{"compound": "CaBeSbH", "space_group": "P3m1, no. 156", "method": "r²SCAN", "splitting of the top two valence bands [eV]": 0.00}
{"compound": "BaLaNpO6", "space_group": "P-31c", "method": "r²SCAN", "magnitude of the La quadrupole coupling constant [MHz]": 94.5, "highest nuclear quadrupole resonance frequency of lanthanum [MHz]": 20.3, "electric field gradient Vzz at Np [×10²¹ V/m²]": 32.6, "Np-site field-gradient asymmetry parameter": 0.00, "electric field gradient Vzz at O [×10²¹ V/m²]": 2.84, "O-site field-gradient asymmetry parameter": 0.29}